ZnIn₂GeN₄ (I4̄2m, No. 121) was studied in r²SCAN (remark: no self-trapped carrier was found), where its self-trapping energy EST for electrons equals 0.00 eV and its electron self-trapping energy at a metal or metalloid site equals 0.00 eV.
Lu4Hf3O12 (P-1) was studied in G₀W₀@r²SCAN, where its computed G0W0 band gap equals 6.74 eV.
Within r²SCAN, magnesium metasilicate orthopyroxene is found to have a B0 of 109 GPa. In the lab, it shows a bulk modulus of 106 GPa (enstatite, isothermal).
Within r²SCAN, the (310) facet of U₂Ru₂Sn (P4/mbm, No. 127) is found to have a WF of 3.8 eV.
Within r²SCAN, ErPt₂Si₂ (I4/mmm, No. 139) is found to have a ΔEf of -1.1 eV atom⁻¹.
Within G₀W₀@r²SCAN, with spin-orbit coupling where it matters, averaged at 300 K, over all directions, beta-yttrium(III) fluoride (start: r²SCAN, carriers: electrons) is found to have a ⟨me*⟩ (G₀W₀) of 0.88 m_0.
LiGe2N3 (Cmc21) was studied in r²SCAN+rVV10, where its ΔEf equals -0.5 eV atom⁻¹.
Within r²SCAN, Mo₄N₃ (Imm2, No. 44) is found to have a ρ_calc of 9.31 g/cc, an energy relative to the most stable decomposition products of 4 meV per atom, an E_coh per atom of 5.73 eV atom⁻¹ and a DOS at EF of 0.41 per eV per atom.
Zn₂CoTeO₆ (R3, No. 146) was studied in r²SCAN+U, where its largest local moment equals 2.58 Bohr magnetons, its μ_0M_s equals 0.00 T and its magnetic energy difference ΔE = E_other − EFM (lowest-energy other order) equals -1 meV per magnetic atom.
The (001) facet of Bi₂OS₂ (P4/nmm, No. 129) was studied in HSE06, as a correction to r²SCAN+rVV10, where its ionization potential from the HSE06 hybrid functional equals 5.66 eV and its E_vac − E_CBM (HSE06, most stable face) equals 4.35 eV.
The (112̄6) facet of NbBe₃ (R3̄m, No. 166) was studied in r²SCAN, where its WF equals 4.3 eV.
Within r²SCAN, the (102) facet of FeNi₃Be₂ (P4/mmm, No. 123) is found to have a WF of 4.8 eV.
Within r²SCAN+rVV10, Y₃BiTe₂ (Immm, No. 71) is found to have a B0 of 65 GPa.
Within r²SCAN+rVV10, the (11-22) surface of Ti3NiZn2 (P-3m1) is found to have a surface energy γ of 2.2 J m⁻².
DyPt₂In (P6₃/mmc, No. 194) was studied in r²SCAN+rVV10, where its ρ_calc equals 14.00 g/cc, its energy relative to the most stable decomposition products equals -23 meV per atom and its DOS at EF equals 0.52 per eV per atom.
Within r²SCAN, the (100) surface of LaIrO4 (P21/c) is found to have a surface energy γ of 0.8 J m⁻².